Computed values

* amorphous InGaZnO4, O atom (neighbours Ga at 1.80 Å (which has 4 O), Zn at 1.90 Å (4 O), Zn at 1.95 Å (4 O)), undefected host, quenched structure no. 2, broadening width 1 eV, energies corrected to reproduce the experimental peak in ZnO: r2SCAN with half a core hole (remark: not checked against measurements; a learned potential made the glass) cross-section at the top of the only O K-edge NEXAFS peak 1.24 Mb